Calculated properties

1. Cd4SSe2Te (space group P3m1): GLLB-SC hole effective mass (harmonic mean over directions) 0.275 m₀
2. TaCuS3 (space group Pnma), (001)-plane biaxial strain: -1.2%: PBEsol (remark: doubtful: the gap is so narrow that the bands may be inverted) hole effective mass (harmonic mean over directions) 1.190 m₀
3. W2Mo2SSe7 (space group P3m1): optB88-vdW hole effective mass (harmonic mean over directions) 1.043 m₀
4. BiAuF4 (space group Cmmm): PBE (remark: doubtful) hole effective mass (harmonic mean over directions) 2.514 m₀
5. ZnSn2CdO4 (space group Imm2), under 1.5 GPa pressure: r2SCAN+rVV10 hole effective mass (harmonic mean over directions) 0.506 m₀
6. CsCu2I3 (space group Cmcm): GLLB-SC hole effective mass (harmonic mean over directions) 0.857 m₀
7. Li4NCl (space group R-3m), (0001)-plane biaxial strain: -3%: GLLB-SC (remark: doubtful) hole effective mass (harmonic mean over directions) 1.135 m₀
8. In2ScYN4 (space group Cm), strained +1.5% in shear between [001] and [010]: PBE (remark: doubtful) hole effective mass (harmonic mean over directions) 0.595 m₀